Calculated properties

- Si(001)-(2×1):Br, neutral Sn atom on Si's site, periodic surface cell, 2.36 nm²: ωB97M-V//r2SCAN+rVV10 (remark: r2SCAN+rVV10 missed its lab check) energy change on moving the atom from the ninth to the sixth layer -0.01 eV
- Ge(001)-(2×1):Cl, neutral Al atom on Ge's site, periodic surface cell, 1.28 nm²: RPBE//r2SCAN+rVV10 (remark: r2SCAN+rVV10 missed its lab check) energy change on moving the atom from the ninth to the sixth layer -0.01 eV, E_seg(L9→L1), that site's Cl going to ½ Cl₂(g), negative if favourable 1.69 eV
- Si(001)-(2×1):H, neutral In atom on Si's site, slab area 2.36 nm² per cell: r2SCAN+rVV10 (remark: this method missed its lab check) E_seg(9→6), negative if favourable -0.03 eV, segregation energy from the ninth atomic layer to the top atomic layer, with that site's H gone to the gas as ½ H2 (negative if favourable) -0.63 eV